crystal; symmetry; system; method; result
Cs3AgGe4; Pmmn, No. 59; temperature: 300; r2SCAN; "4ph scattering rate Γ_4ph normalised by the total rate for heat-carrying modes at 300 K (BTE with r2SCAN force constants) 16 %; cutoff MFP giving half of the total lattice thermal conductivity at 300 K by the BTE with the r2SCAN meta-GGA 6.7 nm"
LiTcO4; Cmcm, No. 63; -; r2SCAN; volume 13.1 Å³/atom